DFT results

titanium diarsenide (TiAs2) (Pnnm), r2SCAN structure, axes c < a < b by r2SCAN + Boltzmann transport with a constant mean free path (remark: this method missed its lab check; so anisotropic that a polycrystal's value can lie far from the mean) → ordinary RH (B ∥ a, B → 0, 295 K) -5.35 ×10⁻¹⁰ m³/C, low-field Hall coefficient R0 for H ∥ b at T = 295 K -0.846 ×10⁻¹⁰ m³/C, low-field ordinary RH (295 K, H ∥ c) -42.2 ×10⁻¹⁰ m³/C, orientationally averaged weak-field ordinary Hall coefficient at 295 K -16.1 ×10⁻¹⁰ m³/C
Ag3O (P-31m), r2SCAN structure by r2SCAN+SOC + Boltzmann transport with a constant relaxation time (remark: the same calculation in r2SCAN missed its lab check on Hall coefficients for a constant mean free path; it has a gap, or nearly one, in some functional, so may be no metal; a component's sign depends on the scattering that is assumed) → ordinary RH (B ∥ a, B → 0, 295 K) -54.3 ×10⁻¹⁰ m³/C, low-field ordinary RH (295 K, H ∥ c) -12.1 ×10⁻¹⁰ m³/C, orientationally averaged weak-field ordinary Hall coefficient at 295 K -40.2 ×10⁻¹⁰ m³/C